Calculated properties

BiSbWO6 (space group Cm) / PET-OMAD-S (machine-learned potential) (remark: doubtful: the cell and its end members may not have kept one structure) / energy relative to the composition-weighted average of Bi<sub>2</sub>WO<sub>6</sub> and Sb<sub>2</sub>WO<sub>6</sub> in their C2/m forms: 1.316 meV atom⁻¹